With r2SCAN on r2SCAN+rVV10 geometries, we obtain for a surface C atom (bonded to 3 Si, and to Hf of the adsorbate; level with the adsorbate-free surface's top heavy atom) beside intact adsorbed Hf(NMe2)4 on bare 4H-polytype SiC(11-20) (coverage 0.93 per nm²) (remark: partly dissociated, with a bond stretched by over 18%) an atoms-in-molecules (AIM) charge on C in the ground state of -2.57 e and an atoms-in-molecules (AIM) charge on C with the core vacancy present and its charge counted of -2.27 e.

Calculations on a C atom (bonded to O and 2 C, and to O of the surface) of intact adsorbed acetone on hydroxylated monoclinic ZrO2(-111), with 4.5 bridging OH per nm² (coverage 0.75 per nm²) with r2SCAN on r2SCAN+rVV10 geometries (remark: a bond of the surface opens) yield an atoms-in-molecules (AIM) charge on C in the ground state of 1.06 e, an atoms-in-molecules (AIM) charge on C with the core vacancy present and its charge counted of -0.06 e and an adsorbate's uptake of Bader electrons in response to core ionisation (overstates the charge transfer) of 0.60.

Calculations on a C atom (bonded to 2 H and C, and to Cu of the surface; one of 2 alike) of intact adsorbed C2H4 on clean (100) surface of copper (coverage 0.99 per nm²) with r2SCAN on r2SCAN+rVV10 geometries yield an atoms-in-molecules (AIM) charge on C in the ground state of -0.26 e, an atoms-in-molecules (AIM) charge on C with the core vacancy present and its charge counted of -1.28 e and an adsorbate's uptake of Bader electrons in response to core ionisation (overstates the charge transfer) of 0.80.

With r2SCAN on r2SCAN+rVV10 geometries, we obtain for a C atom (bonded to H, 2 C and Mg; C-C 1.42 Å, C-Mg 2.31 Å; one of 5 alike) of intact adsorbed MgCp2 on fluorinated (-111) face of monoclinic-phase HfO2 carrying 18.3 fluorine atoms per square nanometer (coverage 0.76 per nm²) (remark: the surface is metastable, as it has a lower form; partly dissociated, with a bond stretched by over 18%; a bond of the surface opens) an atoms-in-molecules (AIM) charge on C in the ground state of -0.25 e, an atoms-in-molecules (AIM) charge on C with the core vacancy present and its charge counted of -1.30 e, an adsorbate's uptake of Bader electrons in response to core ionisation (overstates the charge transfer) of 0.09 and a range of initial-state C 1s core-level shifts among like atoms (max − min) of 0.14 eV.